Task: estimate the r²SCAN+D3(BJ) result for triclinic AlGaTe5 (P1).
Answer: energy of mixing from Al2Te5 and Ga2Te5 in the C2/m structure 1.112 meV/atom